Calculated properties

## AuAg (No. 141), started as I41/amd
SCAN results
volume: 17.0 Å³/atom